Task: estimate the r²SCAN result for tetragonal Sc4PdGa3 (P4/mmm, #123) (remark: metallic, and in good metals electrons carry most of the heat).
Answer: K/G 2.24, longitudinal speed of sound 5.13 km/s, transverse speed of sound 2.71 km/s, Debye-averaged speed of sound 3.03 km/s, θ_D 342 K and minimum lattice contribution to the thermal conductivity 0.84 W/mK

Q: What does r2SCAN+rVV10 give for monoclinic C8H16N4O5 (P21, #4)?
A: The C 2p electron count per atom (filled states) is 2.5, the VBM-referenced center of mass of the occupied C 2p partial DOS is -5.57 eV, the H 1s electron count per atom (filled states) is 0.5, the VBM-referenced center of mass of the occupied H 1s partial DOS is -6.68 eV, the O 2p electron count per atom (filled states) is 4.8 and the VBM-referenced center of mass of the occupied O 2p partial DOS is -3.67 eV.

Task: estimate the r2SCAN+rVV10 result for trigonal RbGaZrBr6 (P-31c, #163).
Answer: energy spacing of the two uppermost valence bands 0.00 eV

Task: estimate the r²SCAN result for cubic ScNiCu4 (F-43m, #216).
Answer: density of states at the Fermi level 0.77 per eV per atom

Q: What does r²SCAN give for monoclinic Ag2Au3In2 (C2/m, #12)?
A: The color coordinate L* is 90, the a* (CIELAB colour) is 1, the CIE 1976 b* coordinate is 3 and the colour coordinate C* (CIELAB) is 3.

Q: What does r²SCAN give for monoclinic Ca4IrGa (C2/c, #15)?
A: The Ir 5d electron count per atom (filled states) is 8.8, the DOS-weighted average of E − E_F over occupied Ir 5d states is -2.13 eV, the Ga 4s electron count per atom (filled states) is 1.7, the DOS-weighted average of E − E_F over occupied Ga 4s states is -5.79 eV, the Ga 4p electron count per atom (filled states) is 3.5 and the DOS-weighted average of E − E_F over occupied Ga 4p states is -1.08 eV.

Task: estimate the r²SCAN result for tetragonal Cu3InSe4 (I-42m, #121).
Answer: C_abs/V of a small sphere in water (400–700 nm) 8.9 μm²/μm³ and C_abs/V of a small sphere in water (700–1350 nm) 32 μm²/μm³

Task: estimate the r²SCAN result for orthorhombic CaFe2Ga (Pmma, #51).
Answer: (ρλ)_max (worst transport axis) 25.1 ×10⁻¹⁶ Ω m² and spin polarization of the current 57 %

Q: What does r²SCAN give for tetragonal Sc2ZrIr3 (P4/mmm, #123)?
A: The NN Sc–Ir separation is 2.78 Å and the NN Zr–Ir separation is 2.83 Å.

Q: What does r²SCAN give for monoclinic RbNb2PS10 (Pc, #7)?
A: The NN P–S separation is 1.97 Å, the S–S nearest-neighbor distance is 2.02 Å, the NN Nb–S separation is 2.47 Å and the NN Rb–S separation is 3.45 Å.

Task: estimate the r2SCAN+rVV10 result for TaWS4 (Amm2).
Answer: visible light transmittance of a 10 nm film 65 %, width of the hyperbolic frequency range 0.39 eV and interband ε_2 averaged over 800–2500 nm 6.3

Q: What does r²SCAN give for tetragonal Sr2CuAu4Sn3 (P-4m2, #115)?
A: The Cu 3d electron count per atom (filled states) is 9.8, the DOS-weighted average of E − E_F over occupied Cu 3d states is -2.26 eV, the Au 5d electron count per atom (filled states) is 9.7, the DOS-weighted average of E − E_F over occupied Au 5d states is -4.98 eV, the Sn 5s electron count per atom (filled states) is 1.6 and the DOS-weighted average of E − E_F over occupied Sn 5s states is -7.60 eV.